Q: What does r²SCAN give for RhPt$_{5}$ (Cmmm, orthorhombic)?
A: The average spin moment per Rh atom including induced moments is 1.1 μB.

Q: What does r2SCAN+U+rVV10 give for K$_{2}$NaMnCl$_{6}$ (I4/m, tetragonal)?
A: The average spin moment per Mn atom including induced moments is 4 μB.